{"compound": "ordered Cd₀.₅Mg₀.₅Te", "space_group": "P4/mmm", "method": "PET-OMat-S (machine-learned potential)", "volume per atom [Å^3/atom]": 27.9}
{"compound": "LaVNbO₆", "space_group": "C2", "method": "PBE+U", "total magnetic moment per atom [Bohr magnetons per atom]": 0.11}
{"compound": "Sr2TiRuO6", "space_group": "P4/mmm", "system": "at 4 GPa", "method": "PBE", "theoretical band-gap energy [eV]": 0.00}
{"compound": "C5Ge2Si5", "space_group": "Pmm2", "method": "PBE", "volume per atom [Å^3/atom]": 12.5}
{"compound": "ZrNb₂Mo₃N₆", "space_group": "P3m1", "method": "PET-OMAD-S (machine-learned potential)", "Hill-averaged shear modulus G_H [GPa]": 175.9, "Young's modulus E in the Hill approximation [GPa]": 442.4, "elastic stiffness coefficient c11 [GPa]": 478.0, "elastic stiffness coefficient c12 [GPa]": 198.3, "elastic stiffness coefficient c13 [GPa]": 191.6, "elastic stiffness coefficient c33 [GPa]": 637.6}
{"compound": "ScGe₂SbS₅", "space_group": "P3m1", "system": "biaxially strained by +1% in the (0001) plane", "method": "rev-vdW-DF2", "remark": "doubtful", "hole effective mass (harmonic mean over directions) [m_0]": 1.268}
{"compound": "Ru₄PdNi₃Si₄", "space_group": "Pm", "method": "PET-OMat-S (machine-learned potential)", "formation energy from the elements [eV per atom]": -0.44}
{"compound": "NbSSe", "system": "isolated sheet, biaxial strain ε_∥ = +2%", "method": "GFN1-xTB (tight binding)", "mean density of states in a window of roughly ±0.2 eV centred on E_F [states/eV per atom]": 1.568, "energy relative to the unstrained structure [meV per atom]": 5.846, "mean normal membrane stress (tension positive) [N/m]": 1.343}